First-principles data

compound, symmetry, theory, result
Ba2GeF8, "C2/m, No. 12", r²SCAN, conduction-band effective mass at 13° from the a axis 0.61 m_e; effective mass of electrons along the crystallographic b axis 0.67 m_e; effective mass of electrons at an angle of 13° to the normal of the ab plane 0.68 m_e
TlAgMgF6, P42nm, r²SCAN, electron mass m* in the basal (ab) plane 0.60 m_e; me* along c 0.59 m_e
Bi2YTlO6, "R3, No. 146", r²SCAN, electron mass m* in the basal (ab) plane 3.0 m_e; me* along c 1.6 m_e
C10H16Cl2N4O3, "P-1, No. 2", r²SCAN+rVV10, electron effective mass along a direction 8° from [1−1−1] 5.7 m_e; me* (18° from a*) 18 m_e
Hf3AgK3S8, "R-3m, No. 166", r²SCAN, electron mass m* in the basal (ab) plane 0.59 m_e; me* along c 2.1 m_e
La2HTe2F, "P-6m2, No. 187", r²SCAN, electron mass m* in the basal (ab) plane 0.38 m_e; me* along c 0.52 m_e
SnCuTb3Se7, "P63, No. 173", r²SCAN, electron mass m* in the basal (ab) plane 0.97 m_e; me* along c 0.30 m_e
CuRbCl3, "C2/c, No. 15", r²SCAN, conduction-band effective mass at 16° from the a axis 9.2 m_e; effective mass of electrons along the crystallographic b axis 25 m_e
CoFeSbO6, P-31c, r²SCAN+U, electron mass m* in the basal (ab) plane 0.99 m_e; me* along c 2.5 m_e
BiAgRb2Cl6, "I4/m, No. 87", r²SCAN+rVV10, electron mass m* in the basal (ab) plane 0.59 m_e; me* along c 0.49 m_e
ReBrCl3, "C2/m, No. 12", r²SCAN+rVV10, electron effective mass perpendicular to the bc plane 2.5 m_e; me* along c 2.6 m_e; effective mass of electrons along the crystallographic b axis 9.0 m_e
BaSrCa2Cl8, P2/m, r²SCAN+rVV10, effective mass of electrons along the crystallographic b axis 0.52 m_e; electron effective mass along a direction 17° from [101] 0.70 m_e; electron effective mass along a direction 18° from [10−1] 0.87 m_e